HSE06 predicts that orthorhombic sodium ditelluride (Pbam) has a calculated band gap of 0.71 eV.
HSE06 gives tetragonal Ba$_{6}$ZnSn$_{3}$Nb$_{2}$O$_{18}$ (I4/mmm) a calculated band gap of 3.52 eV.
HSE06 gives BaPoO3 (R-3c) a calculated band gap of 0.25 eV.
r2SCAN gives trigonal SrHgBi (P3m1) (spin polarisation off) a calculated band gap of 0.00 eV.